crystal & case & method & result \\
\hline
gaseous Zr(OMe)4(CO) & name: carbonyltetramethoxozirconium & ωB97X-D3(BJ) & shortest Zr–O bond length (central atom to ligand) 1.927 angstrom; longest center-to-ligand Zr–O distance 1.938 angstrom; Zr–C distance (center to ligand) 2.970 angstrom; minimum C-Zr-O angle 67 degrees; largest ∠C–Zr–O 174 degrees; O-Zr-O bond angle (min.) 106 degrees \\
gaseous Zr(OMe)4(OH2) & name: aquatetramethoxozirconium & ωB97X-D3(BJ) & shortest Zr–O bond length (central atom to ligand) 1.928 angstrom; longest center-to-ligand Zr–O distance 2.436 angstrom; O-Zr-O bond angle (min.) 73 degrees; largest oxygen–zirconium–oxygen bond angle 170 degrees \\